Computed values

crystal	case	functional	minimum Fe–S separation [Å]	deformation energy of the sheet [eV]
one Fe atom on free-standing monolayer 1H-MoS2 with Re in place of one Mo	at the transition state for passing through	r2SCAN+rVV10	2.33	3.07